When Zr on In's site next to a vacancy of In in bixbyite In2O3 [Ia-3] (charge -1, spin 1/2, on the In site with 6 O at a mean 2.18 Å and the In site with 6 O at a mean 2.19 Å, about C1 symmetry, nucleus: In with 6 O at 2.06 to 2.30 Å, 2.3 Å from the atom with the most spin) is calculated with r²SCAN on HSE06 geometries (remark: this charge is never the stable one), the quadrupole coupling eQVzz/h of ¹¹⁵In is 109 MHz and the net spin on the atom (in its Voronoi cell) is -0.006 electrons.